According to spin-polarised G0W0 from r2SCAN, the cobalt iron oxide Co2FeO4 (Imma) (start: r²SCAN) has a G0W0 quasiparticle energy of the lowest unoccupied d level measured from E_C (r2SCAN start) of 0.00 eV.

At the spin-polarised G0W0 from r2SCAN level, Ni4TiGeO8 (F-43m) (start: r²SCAN) shows a G0W0 quasiparticle energy of the lowest unoccupied d level measured from E_C (r2SCAN start) of 0.19 eV.

At the spin-polarised G0W0 from r2SCAN level, the magnesium vanadium oxide Mg4VO5 (I4/m) (start: r²SCAN) shows a G0W0 quasiparticle energy of the lowest unoccupied d level measured from E_C (r2SCAN start) of 1.60 eV.

At the spin-polarised G0W0 from r2SCAN level, Mg5VO6 (C2/m) (start: r²SCAN) shows a G0W0 quasiparticle energy of the lowest unoccupied d level measured from E_C (r2SCAN start) of 1.46 eV.

At the spin-polarised G0W0 from r2SCAN level, Cr2TeO6 (P42/mnm) (start: r²SCAN) shows a G0W0 quasiparticle energy of the lowest unoccupied d level measured from E_C (r2SCAN start) of 0.16 eV.

According to spin-polarised G0W0 from r2SCAN, LiNiSbO4 (Imma) (start: r²SCAN) has a G0W0 quasiparticle energy of the lowest unoccupied d level measured from E_C (r2SCAN start) of 1.62 eV.